DFT results

Within strained cells' stresses (r2SCAN+rVV10), LiGa6Si (R-3m) (temperature: 900, bands: hse06, carriers: electrons, doping: 19) is found to have a longitudinal modulus M passed to AMSET of 126 GPa.